{"formula": "interstitial O near the Al2O3/GaN(0001) interface", "case": "2.2 Å into the GaN from interface 1, the Ga face, (0001), of GaN against Al2O3, bonded to 4 Ga at charge +2, bonded to 3 Ga at charge -2", "xc": "HISS", "remark": "one site in one model; a metastable level in HSE06; the same calculation in HSE06 missed its lab check", "Et − Ev (0/-1), GaN [eV]": 3.88}
{"formula": "thermal ALD of NiSi with an allylcyclopentadienylnickel half-cycle followed by a SiH3CH3 half-cycle on Ni/Si-terminated NiSi(010), axis setting b < a < c", "case": "doses: 10 Pa for 2 s then 100 Pa for 10 s, with 5 s purges", "xc": "a mean-field microkinetic model on r2SCAN+rVV10//rev-vdW-DF2 (worse than guessing on published processes)", "remark": "this model missed its lab check; growth from the precursor alone may be false; the precursor already loosens a ligand as it lands; the model has no sink for the precursor's carbon, so any that stays limits growth; saturation is unsure, as dense layers rebuild the surface; no growth of NiSi, with solid C favoured; that may be false, as this functional puts deposition too far uphill", "net Ni atom uptake per ALD cycle at 100 °C [atoms/nm²]": 0.062, "net Si atom uptake per ALD cycle at 100 °C [atoms/nm²]": 0.068, "net Ni atom uptake per ALD cycle at 200 °C [atoms/nm²]": 0.021, "net Si atom uptake per ALD cycle at 200 °C [atoms/nm²]": 0.043}
{"formula": "alpha-Al2O3", "sg": "R-3c", "case": "Ga on Al's site next to Hf on Al's site, charge 0, spin 1/2, about C3 symmetry, nucleus: Al with 6 O at 1.80 to 2.00 Å, 2.91 Å from the atom with the most spin, mean of 3 alike", "xc": "r2SCAN on HSE06 geometries", "remark": "this charge is never the stable one", "aluminum-27 nuclear quadrupole coupling eQV_zz/h [MHz]": -4.06, "net spin within the atom's Voronoi cell [electrons]": -0.001}
{"formula": "bare rutile SnO2(110)", "case": "band of the antisymmetric Sn-O stretch of O bonded to Hf and three Sn (the higher in wavenumber of 2 such; one mode per cell) at the reacting site after the step HfCl4 → HfCl3* + Cl*, 1.3 nm² surface cell", "xc": "rev-vdW-DF2", "remark": "such values missed their lab check in r2SCAN+rVV10; the product may have lower forms; less sure, as it couples to atoms that were held", "ω_harm [cm-1]": 594}
{"formula": "gas-phase ligand exchange Rh(C2H4)2(acac) + Si2H6 → RhH(C2H4)2 + CH3C(O)CHC(CH3)OSiH2SiH3", "case": "acac: acetylacetonate", "xc": "ωB97M-V//ωB97X-D3(BJ)", "remark": "not checked against measurements; the saddle lies below the separated products", "enthalpy of activation at 298 K (singlet pathway, from separated reactants) [kJ/mol]": 83.5}
{"formula": "β-gallium oxide", "sg": "C2/m, monoclinic", "case": "indium substitutional on gallium complexed with a vacant gallium site, charge -1, spin 1, on the Ga site with 4 O at a mean 1.84 Å and the Ga site with 6 O at a mean 2.00 Å, about Cs symmetry", "xc": "r2SCAN on HSE06 geometries", "total spin-up minus spin-down population of the Ga atoms [electrons]": -0.04, "total spin-up minus spin-down population of the In atoms [electrons]": 0.00, "total spin-up minus spin-down population of the O atoms [electrons]": 2.04}
{"formula": "Ta4N5", "sg": "I4/m, tetragonal", "case": "interstitial scandium atom", "xc": "PBEsol on r2SCAN geometries", "remark": "not checked against measurements", "solution energy of Sc relative to bulk Sc [eV]": -1.91}
{"formula": "molybdenum", "sg": "Im-3m, cubic", "case": "solute element Ge at the (110)-oriented free surface, (5 4 -1) vicinal slab, no reconstruction, steps ∥ [1-11], terraces 11.5 Å across, 1 step-bound Ge adatom/8.1 Å of step", "xc": "PBEsol", "remark": "converged only to about 0.04 eV", "ΔΦ relative to the clean surface [eV]": 0.09}
{"formula": "lanthanum- and potassium-codoped perovskite BaTiO3, 1 La and 1 K for Ba per 8 formula units", "case": "space group Cm, lowest-energy configuration sampled, fully relaxed at zero pressure", "xc": "r2SCAN+rVV10", "remark": "not checked against measurements", "mean distance between titanium and its coordinating neighbours [Å]": 1.956, "shortest Ti–X bond (X = any bonded atom) [Å]": 1.855, "effective co-ordination number of titanium": 5.4, "maximum displacement of titanium atoms from their ideal sites [Å]": 0.18, "maximum displacement of oxygen atoms from their ideal sites [Å]": 0.11}
{"formula": "As dangling-bond defect (two Ga back bonds) in the near-interface region of the Al2O3/GaAs(001) stack with As-terminated GaAs", "case": "0.7 Å into the GaAs from interface 1, the upper As-terminated (001) face of GaAs against Al2O3, total charge 0, reaction: As-H → H in one of that atom's back bonds", "xc": "HISS", "remark": "one path at one site in one model; the bonds that change differ from those named; the products have a lower arrangement; not checked against measurements", "reverse barrier [eV]": 0.08, "total-energy change from initial to final state [eV]": 1.62}
{"formula": "free-standing (211) slab of antipolar orthorhombic (Pbca) ZrO2 with 5 cation layers", "case": "Miller indices refer to a 10.1 × 5.3 × 5.1 Å cell, 4 O per 91 Å² cell on each surface replaced by 2 F each", "xc": "r2SCAN+rVV10", "remark": "not checked against measurements", "average net cation charge from Bader analysis in cation layer 1 from the surface, mean of both surfaces [e]": 2.71, "average net cation charge from Bader analysis in cation layer 2 from the surface, mean of both surfaces [e]": 2.68, "average net cation charge from Bader analysis in cation layer 3 from the surface, mean of both surfaces [e]": 2.68}
{"formula": "reaction of SiH(OH)2-SiH3 with H2O2/HCl in water (Si-Si bond oxidation, silicon cluster model)", "case": "3 extra explicit H2O, preassociated etchant at 1 mol/L, multistep oxidation", "xc": "LC-ωPBE-D3(BJ)/SMD//B3LYP-D4", "remark": "this method missed its lab check", "reactant-complex free energy at 25 °C, referenced to the free reactants [kJ/mol]": 8.3, "Gibbs free energy of the first transition state (Si-O bond formation and 2 H transfers) relative to the separated reactants at 25 °C [kJ/mol]": 53.6, "ΔG(INT) vs. separated reactants (adduct, 25 °C) [kJ/mol]": 42.1, "ΔG(25 °C) for separated reactants → TS2 (Si–Si and O–O cleavage with Si–O formation and H transfer) [kJ/mol]": 111.7, "Gibbs free energy of the product complex relative to the separated reactants at 25 °C [kJ/mol]": -535.0}
{"formula": "TiSi2O6 (amorphous)", "case": "reaction Si-O + NH3 → Si-NH2 + H-O of one molecule with one Si-O bond, typical-bond average, N = 3", "xc": "r2SCAN on r2SCAN+rVV10 geometries", "remark": "barely checked against measurements; a learned potential made the glass; probably about 0.2 eV too low, to judge by coupled cluster on molecules; the search is unsure in glasses with a metal; at some sites the attacked bond doesn't fully break; includes the molecule's move from another atom, where it may react more easily", "transition-state energy above the molecule's lowest state beside the bond [eV]": 2.44}
{"formula": "bare (111)-oriented Ir", "case": "band of the twist of SiH2 bonded to three Ir (one mode per cell) at the reacting site before the step SiH3* → SiH2* + H* (earlier: SiH4 dissociates at its bond to H), 1.0 nm² surface cell", "xc": "r2SCAN+rVV10", "remark": "one H had left the Si atom beforehand, which the equation doesn't show", "relative weight of the specified vibration in the band [%]": 77}
{"formula": "TiN(111), with a full layer of NH in the places of the next N", "case": "reaction N-H* + Hf(NEtMe)4 → N-Hf(NEtMe)3* + HNEtMe (first ligand exchange), 0.93 nm² cell", "xc": "RPBE//r2SCAN+rVV10", "remark": "r2SCAN+rVV10 missed its lab check on barriers; crowded by its periodic images; includes a rearrangement after desorption", "overall energy barrier including desorption (largest rise from any state to a later one) [eV]": 3.21}
{"formula": "α-quartz silica", "sg": "P3221, trigonal", "case": "zirconium substitutional on silicon complexed with an interstitial lithium atom, charge 0, spin 1/2, about C2 symmetry, nucleus: Zr with 4 O at 1.95 to 2.08 Å, part of the defect and with the most spin", "xc": "HSE06", "net spin within the atom's Voronoi cell [electrons]": 0.694, "Ns↑ − Ns↓ in the atom's PAW sphere [electrons]": 0.093, "integrated p spin density inside the atomic PAW sphere [electrons]": -0.003, "d-orbital spin population in the atom's PAW sphere [electrons]": 0.445, "f-electron spin density integrated over the atomic PAW sphere [electrons]": 0.001}
{"formula": "amorphous In-Ga-Zn-O (In:Ga:Zn = 1:1:2)", "case": "Ga atom (bonded to 4 O; 3.47 Å from the defect) at an O vacancy (charge 0; the missing O was bonded to 2 In and 1 Ga; nearest metals Ga at 1.5 Å, In at 1.7 Å, In at 2.2 Å, Ga at 3.3 Å and Ga at 3.5 Å)", "xc": "HSE06 on r2SCAN geometries", "remark": "such values missed their lab check; a learned potential made the glass", "gallium-71 quadrupolar coupling C_Q [MHz]": -10.7}
{"formula": "(100)-oriented β-ZrF4 surface", "case": "ligand transfer F* + CH3COOH → CH3COO* + HF, which hands CH3COO to a top Zr atom (originally bonded to 6 F), 1.54 nm² supercell", "xc": "ωB97M-V//r2SCAN+rVV10", "remark": "not checked against measurements; the product has a lower form", "ΔEr from isolated reactants to desorbed products [eV]": 0.15, "product desorption energy [eV]": 0.99}
{"formula": "ordered GeSe0.75S0.25", "sg": "P-1, triclinic", "case": "interstitial tungsten atom, ordered structure, atoms exchanged with the bulk elements", "xc": "HSE06", "remark": "a lower state may be missing; a hybrid suits this metal reservoir poorly; not checked against measurements", "ΔEf(q = 0) with the Fermi energy at the VBM [eV]": 3.19, "ΔEf(q = -2) with the Fermi energy at the VBM [eV]": 5.35, "ΔEf(q = -3) with the Fermi energy at the VBM [eV]": 6.80}
{"formula": "the reaction SiHN(CH3)2* → SiN(CH3)2* + H* on Si/Ti-terminated Ti5Si3(0001)", "xc": "rev-vdW-DF2", "remark": "the program warned about an electronic state; the barrier may be too low, as DFT didn't follow the whole path", "dTS(Si-H), breaking bond [Å]": 1.94, "magnitude of the imaginary vibrational wavenumber at the saddle point, slab kept rigid [cm-1]": 229, "net Bader charge of the adsorbate at the transition state [e]": -1.02, "ZPE correction to the forward barrier [eV]": -0.07}
{"formula": "adsorbate-free Ta (110) facet", "case": "surface Ta atom (bonded to 10 Ta, and to 2 C and 2 O of the adsorbate; level with the adsorbate-free surface's top heavy atom) beside the adsorbed product of the step Mo(CO)6 → Mo(CO)5* + CO*, at a coverage of 0.81/nm²", "xc": "PBEsol ΔSCF on r2SCAN+rVV10 geometries", "remark": "its lab check passed, but had no case like this; the product may have lower forms", "Ta 4f7/2 core-level binding energy (CLBE, Fermi-level reference, aligned to one measured peak) [eV]": 22.30, "ΔEB(Ta 4f7/2) relative to the substrate line [eV]": 0.74}
{"formula": "SiHCl3* scission to SiHCl2* + Cl* over Ni-terminated δ-phase Ni2Si (100) (lattice axes b < a < c) carrying 5.7 preadsorbed CO per nm²", "case": "supercell area of 1.05 nm²", "xc": "harmonic transition-state theory on r2SCAN+rVV10//rev-vdW-DF2", "remark": "the same calculation in rev-vdW-DF2 missed its lab check on clean surfaces' barriers; the saddle has no imaginary mode on a rigid slab; the layer rearranges into a higher form than its reference, and a lower one may exist; the barrier may be too low, as DFT didn't follow the whole path", "decadic logarithm of the reactive sticking coefficient at 300 °C in the absence of blocking by the layer": -1.9}
{"formula": "amorphous Ga-Zn oxide (Ga:Zn = 5:1)", "case": "Ga atom (bonded to 4 O; to 5 O without the defect; 3.14 Å from the defect) at interstitial H (charge +1; as a hydroxyl; nearest metals Ga at 2.4 Å, Ga at 2.5 Å, Ga at 2.7 Å, Ga at 3.1 Å and Ga at 3.4 Å)", "xc": "HSE06 on r2SCAN geometries", "remark": "such values missed their lab check; a learned potential made the glass; includes a lasting rearrangement of the glass", "gallium-71 quadrupolar coupling C_Q [MHz]": 34.1}
{"formula": "SiI3OC(CH3)(CHC(CH3)(O))(a) → acac(a) + SiI3(a) on CoSi2 (110) with Co/Si termination", "case": "acac: acetylacetonate", "xc": "harmonic transition-state theory on r2SCAN+rVV10//rev-vdW-DF2", "remark": "the same calculation in rev-vdW-DF2 missed its lab check on barriers; a lower path, on which other bonds change too, may exist", "log10 of the reverse reaction rate per site in s⁻¹ at unit coverages and 300 °C": -3.6, "log10 of the reactive sticking probability at 300 °C": 0.0}
{"formula": "adsorbate-free Cu (111) facet", "case": "N atom (bonded to 2 C and Sn; one of 2 alike) of intact adsorbed Sn(NMe2)4, at a coverage of 0.67/nm²", "xc": "r2SCAN+rVV10", "remark": "partly dissociated, with a bond stretched by over 18%; at best metastable, as a reacted form is lower", "shortest N–C bond length [Å]": 1.44, "longest N–C bond length [Å]": 1.45, "N–Sn bond length [Å]": 2.06, "height relative to the topmost heavy atom of the surface before adsorption [Å]": 3.8}
{"formula": "diamond cubic Si", "sg": "Fd-3m", "case": "S on Si's site, charge +1, 1 unpaired electron", "xc": "PBEsol (partly with r2SCAN force constants) + T-matrix", "remark": "not checked against measurements; leaves out scattering by the defect's spin or reorientation; from a small supercell, whose images affect the defect strongly", "lowest resonant phonon-scattering frequency, sharp or broad, from the scattering phase shifts [THz]": 6.7}
{"formula": "splitting of Si(OH)3–CH3 (a cluster mimicking low-k organosilica) at the Si–C bond by OH⁻ under aqueous conditions", "case": "1 extra explicit H2O, 1 M etchant, associative mechanism", "xc": "DLPNO-CCSD(T)/CBS//B3LYP-D4 plus ωB97M-V/SMD solvation", "remark": "this method missed its lab check; B3LYP-D4 and ωB97M-V disagree, so the saddle may be misplaced; with so few waters the barrier may be far off", "activation free energy at 25 °C (largest rise from the reactants or any earlier minimum) [kJ/mol]": 113.5, "log10 of the reaction rate per bond in 1/s from the Eyring equation at 25 °C with 1 M etchant": -7.1}
{"formula": "gaseous SrO", "case": "name: strontium monoxide", "xc": "G0W0@ωB97X-D3(BJ)//ωB97X-D3(BJ)", "remark": "not checked against measurements", "binding energy of occupied level 2, counted from the highest, with levels of like energy grouped [eV]": 6.2, "binding energy of occupied level 3, counted from the highest, with levels of like energy grouped [eV]": 21.6}
{"formula": "Cl at the coincidence interface between Ru(0001) and bcc Ta(110)", "case": "Γ = 1/0.76 atoms/nm², 6:5 interface supercell, twisted by 19.5°, Ta lattice strained 0.2% and -1.8%", "xc": "RPBE", "remark": "not checked against measurements; an idealized interface, with no sites tried inside the Ta", "segregation energy at the preferred site with respect to the substitutional position in bulk Ru (negative = exothermic) [eV]": -1.42}
{"formula": "SiH2Cl2 adsorbed on Si-terminated Mo3Si(110) precovered with 5.9 I per nm²", "case": "1.35 nm² cell", "xc": "rev-vdW-DF2", "remark": "an adsorbed state may be short-lived", "q_ads (Bader) [e]": -0.02, "adsorbate-induced work function change [eV]": -0.17, "highest unscaled harmonic adsorbate frequency ω_max [cm-1]": 2215}
{"formula": "polar o-phase (Pca21) ZrO2 (111) film with 6 layers of metal ions and vacuum on both sides", "case": "polar axis c, with 1 × (OH⁻ added on the positive face and H⁺ added on the negative face), doped with 1 Ge for Zr per 46 Å² cell, dopants in the outermost cation layer at the polarization's positive face", "xc": "r2SCAN+rVV10", "remark": "not checked against measurements; sensitive to the arrangement of H; the k-mesh can miss a band edge", "ionisation energy of the positively polarised face [eV]": 6.47, "ionization potential of the negatively polarized surface [eV]": 6.31, "electron affinity (EA) on the face with positive polarisation charge [eV]": 2.41, "electron affinity of the negative polar surface [eV]": 2.25, "calculated bandgap energy (counting any surface states) [eV]": 4.06}
{"formula": "B3 aluminum phosphide", "case": "vanadium substitutional on aluminum", "xc": "DD-RSH-CAM", "remark": "this method missed its lab check", "highest stable defect charge state [e]": 0.00, "minimum stable charge state [e]": -1}